Simulation summary

InGaZnO4 (IGZO) (space group P2/m, monoclinic), complex formed by Li replacing Zn and Si replacing Ga, with its cations ordered, in its lowest form at each charge by DD-r2SCAN (remark: not checked against measurements) → P_min (q = 0), lowest principal value of the elastic dipole tensor Pij (P > 0 for expansion) -9.7 eV, intermediate eigenvalue of the elastic dipole tensor in charge state 0 (positive for lattice expansion) -5.9 eV, largest principal value of the elastic dipole tensor in charge state 0 (positive for lattice expansion) -3.1 eV
gas-phase ion-pair formation e⁻ + Ru(MeCp)(NH2) → Ru(MeCp)⁺ + NH2⁻ + e⁻ by ωB97M-V//ωB97X-D3(BJ) (remark: not checked against measurements) → reaction threshold energy from thermochemistry at 0 K 8.83 eV
m-hafnium oxide, Ru interstitial, net spin 1 μB at charge -1 and 0 μB at charge -2 by HISS (remark: one charge is never the lowest (negative U); this method missed its lab check) → trap level Et − Ev (1-/2-) 5.63 eV, trap depth Ec − Et (1-/2-) 0.95 eV
bare TiN(100), tricarbonyl(2,3-dimethylbutadiene)ruthenium adsorbed on a full inhibitor layer of bis(dimethylamino)dimethylsilane (bound by SiMe2(NMe2)2 → SiC4H12N* + C2H6N*; 1.1 per nm²), less one molecule per cell,, 1.78 nm² cell, gas at 10 Pa by transition-state theory on r2SCAN+rVV10 (remark: not checked against measurements; with estimated vibrations) → log10 of the equilibrium fractional coverage of the molecular (non-dissociated) precursor state at 250 °C, ignoring its reactions -0.2
gaseous NbCl2⁻, triplet, anion of: niobium dichloride by r2SCAN-D4//ωB97X-D3(BJ) (remark: a ground state's spin is unsure) → Eel(quintet) − Eel(triplet) -0.48 eV
Co(CO)3(NO) on Si(100)-(2×1) where every dimer carries one OH on one atom and one H on the other, the OH always on the same side of the row, coverage 0.85 per nm², intact by HSE06-D3//r2SCAN+rVV10 (remark: not checked against measurements; at best metastable, as a reacted form is lower in r2SCAN+rVV10) → energy of adsorption, negative when adsorption is favorable -0.44 eV
zinc-blende GeSi (space group F-43m, cubic), B replacing Si, in the growth that favours it most, with chemical potentials relative to the elements of -0.06 eV for B and 0 eV for Si by r2SCAN with HSE06 band edges (remark: not checked against measurements) → E_form at the VBM (q = -1) 1.35 eV, formation energy (EF = Eg/2) 0.80 eV
wz-AlN with a cation-site Er concentration of 33.3%, stress-free, one quasi-random Al32Er16N48 cell by LDA (remark: the same calculation in r2SCAN+rVV10 missed its lab check) → ordinary component of the high-frequency dielectric tensor, E ⊥ c 5.56, high-frequency dielectric constant parallel to the c axis 5.69
SiCl3SiHCl⁺ (rearranged) + Cl + 2e⁻ channel in the electron ionization of gas-phase Si2HCl5, parent molecule: pentachlorodisilane by ωB97M-V//ωB97X-D3(BJ) (remark: not checked against measurements) → reaction threshold energy from thermochemistry at 0 K 12.07 eV
(101) face of Hf0.5Zr0.5O2 in the monoclinic P21/c phase, with water at a chemical potential of -1.5 eV from a free molecule's energy at 0 K, lowest termination found by r2SCAN+rVV10 (remark: not checked against measurements) → surface energy 2.01 J/m², water coverage 0 H2O per nm²
electron-impact fragmentation of C2F3I gas into a rearranged CFICF⁺ cation and the atomic anion F⁻, parent molecule: trifluoroiodoethylene by ωB97M-V//ωB97X-D3(BJ) (remark: not checked against measurements) → reaction threshold energy from thermochemistry at 0 K 11.04 eV
gaseous MoCp2(OMe)2, name: bis(cyclopentadienyl)dimethoxomolybdenum by PBE0-D3(BJ)//ωB97X-D3(BJ) (remark: not checked against measurements; a ground state's spin is unsure) → adiabatic electron affinity (AEA) for forming the rearranged anion 0.79 eV, anion VDE (rearranged anion structure) 1.90 eV
B at the Σ5 (210)[001] symmetric tilt grain boundary in fcc Cu, one solute atom per 0.86 nm² by RPBE (remark: the same calculation in r2SCAN missed its lab check) → solute trapping energy at the most stable trap site relative to an interstitial site in bulk Cu, negative if trapped -1.25 eV
GaN (P63mc) at a doping level of 1.2×10²¹ cm⁻³ (2.78% substitution of Ga by Zn), periodic array of neutral dopants, at the undoped r2SCAN lattice, no spin-orbit coupling by r²SCAN (remark: not checked against measurements; one dopant per cell can't show mixed charge states) → number of mobile holes per impurity atom 1
Heusler LuCu2In (space group Fm-3m, cubic) by r2SCAN+SOC + Boltzmann transport (remark: the same calculation in r2SCAN missed its lab check) → electron mean free path at 295 K, ρλ/ρph 9.67 nm, current-weighted electron mean free path at 295 K 10.4 nm
F-doped stepped Ru(10-15) (one dopant atom on the Ru site 2.3 Å below the surface) by BEEF-vdW on rescaled rev-vdW-DF2 geometries (remark: the same calculation in rev-vdW-DF2 missed its lab check on pure metals; metastable, as the impurity lies over 1 eV lower away from the site) → F-for-Ru substitutional energy with μ(F) = E(HF, gas) − ½E(H2, gas) and μ(Ru) = E(solid Ru) per atom 3.90 eV, ΔE_seg (this site minus the equivalent site at 3.9 Å depth) -0.44 eV
bare molybdenum(110), H2 adsorbed on a full inhibitor layer of chlorotrimethylsilane (bound by SiMe3Cl → SiC3H9* + Cl*; 2.0 per nm²), 1.54 nm² cell by transition-state theory on optB88-vdW//r2SCAN+rVV10 (remark: r2SCAN+rVV10 missed its lab check on layers' densities and losses) → log10 of the molecular desorption rate constant in s⁻¹ at 350 °C 13.1, log10 of the molecular desorption rate constant in s⁻¹ at 450 °C 13.1
amorphous gallium-zinc oxide (2:1 Ga:Zn), O atom (bonded to 2 Ga and 1 Zn; 1.91 Å from the defect) at interstitial H (charge -1; as a hydroxyl; nearest metals Ga at 2.5 Å, Ga at 2.5 Å, Zn at 2.9 Å, Ga at 3.0 Å and Ga at 3.2 Å) by r²SCAN (remark: such values missed their lab check; a learned potential made the glass; metals trap two of the electrons, and in HSE06 such forms are almost never as stable as charge +1; includes a lasting rearrangement of the glass) → C_Q (e²qQ/h) of ¹⁷O 3.78 MHz, electric field gradient asymmetry parameter 0.77
amorphous gallium-zinc oxide (5:1 Ga:Zn), O atom (bonded to 3 Ga and 1 Zn; 3.31 Å from the defect) at an O vacancy holding one H (charge -1; as H on metal; the missing O was bonded to 2 Ga and 1 Zn; nearest metals Ga at 1.2 Å, Ga at 1.8 Å, Zn at 2.5 Å, Ga at 3.3 Å and Ga at 3.3 Å) by r²SCAN (remark: such values missed their lab check; a learned potential made the glass; metals trap two of the electrons, and in HSE06 such forms are almost never as stable as charge +1) → C_Q (e²qQ/h) of ¹⁷O 2.79 MHz, electric field gradient asymmetry parameter 0.74
a-SiO2 slab with 4.1 surface OH per nm², reaction O-H* + Ru(dmpd)2 → O-Ru(dmpd)* + Hdmpd (Ru(dmpd)2 = bis(2,4-dimethylpentadienyl)ruthenium) at a full inhibitor layer of (dimethylamino)trimethylsilane (bound by SiMe3(NMe2) + H* → SiC3H9* + C2H7N; 2.8 per nm²), less one molecule per cell,, 1.45 nm² cell, gas at 10 Pa by transition-state theory on HSE06-D3(BJ)//r2SCAN+rVV10 (remark: not checked against measurements; one patch of a glass that a learned potential made; the slab has a lower form; with estimated vibrations) → log10 of the net rate per site in s⁻¹ at 150 °C, ignoring competing reactions -11.1, log10 of the net rate per site in s⁻¹ at 250 °C, ignoring competing reactions -9.2, log10 of the net rate per site in s⁻¹ at 350 °C, ignoring competing reactions -7.9
gas-phase reaction Al(CH3CH(CH3)O)(N(CH3)2)2 → Al(N(CH3)2)2 + CH3CH(CH3)O by a collision-limit estimate on PBE0-D3(BJ) with Lindemann falloff (remark: not checked against measurements) → log10(k_max / s⁻¹) at 300 °C in 100 Pa N2, with k_max an upper bound on the rate constant -21.8
aqueous cleavage of the Si-N bond of Si(OH)-NH at a corner of the cage Si4(NH)6, whose other corners bear H (a cluster model of silicon nitride) by acid hydrolysis with H3O⁺, 3 further explicit waters, etchant at 1 mol/L, associative path by LC-ωPBE-D3(BJ)/SMD//B3LYP-D4 (remark: this method missed its lab check; the change with temperature is unreliable; ωB97M-V's Si-N barriers are far below those from measured etch rates) → log10 k (Eyring, per bond, k in s⁻¹, 80 °C, 1 M etchant) 10.3, log10 k (Eyring, per bond, k in s⁻¹, 160 °C, 1 M etchant) 9.8
m-zirconia, complex formed by C replacing O and C replacing O, charge +4, at a 3-fold site of O, C1 symmetry, local vibrational mode: the 2nd highest of 3 by RPBE at r2SCAN's lattice (remark: its lab check passed, but had no case like this) → harmonic vibrational frequency 1039 1/cm
PF3(ads) on RhAl(110), mixed Al–Rh termination, 1.01 nm² cell by optB88-vdW//rev-vdW-DF2 (remark: not checked against measurements) → average adsorption energy per adsorbate at a coverage of 1.0 nm⁻² (negative if bound) -1.70 eV, average adsorption energy per adsorbate at a coverage of 2.0 nm⁻² (negative if bound) -1.71 eV, average adsorption energy per adsorbate at a coverage of 3.0 nm⁻² (negative if bound) -1.74 eV, average adsorption energy per adsorbate at a coverage of 4.0 nm⁻² (negative if bound) -1.75 eV, average adsorption energy per adsorbate at a coverage of 4.9 nm⁻² (negative if bound) -1.49 eV, average adsorption energy per adsorbate at a coverage of 5.9 nm⁻² (negative if bound) -1.19 eV